Computed values

triclinic RbSnAlF6 (#1) was studied in PBEsol (remark: without LO-TO splitting), where its ω$_{max}$(Γ) equals 603 cm⁻¹.

HfCaNa2Te4 (P2/m) (at 4 GPa) was studied in PET-MAD-S 1.6 (machine-learned potential) (remark: without LO-TO splitting), where its ω$_{max}$(Γ) equals 236 cm⁻¹.

Within r2SCAN, Ga2Te5 (I4/m) (+2.4% uniaxial strain along [001]) (remark: without LO-TO splitting) is found to have an ω$_{max}$(Γ) of 228 cm⁻¹.

Cs$_5$H$_4$F (R$\bar{3}$m) was studied in r2SCAN (remark: without LO-TO splitting), where its ω$_{max}$(Γ) equals 721 cm⁻¹.